Crystal & System & Theory & Remark & F_Rh–V_Rh pair migration barrier along [-101] [eV] & F_Rh–V_Rh pair migration barrier along [1-21] [eV] & Diffusion barrier of interstitial F along [-101] [eV] & Diffusion barrier of interstitial F along [1-21] [eV] \\
\hline
F diffusion along the coincidence interface of Rh(111) with Si-terminated 3C-SiC(111) & matched at 4:3 surface cells, rotated by 30°, SiC strained by 0.7% and 0.7% & RPBE & the same calculation in r2SCAN missed its lab check; an idealized interface & 2.24 & 2.24 & 0.88 & 0.88 \\